YAgS2 in R-3m, no. 166 by r²SCAN+rVV10 shifted to the HSE06 gap → refractive index at long wavelengths 2.26, electronic permittivity 5.13, refractive index at 589 nm 2.39, birefringence at long wavelengths 0.158, birefringence at 589 nm 0.174, Abbe number 14
Pb2MnReO6 in C2/m, no. 12 by r²SCAN+U → nearest neighbours (Re–O) 1.90 Å, nearest neighbours (Mn–O) 2.15 Å, nearest neighbours (Pb–O) 2.57 Å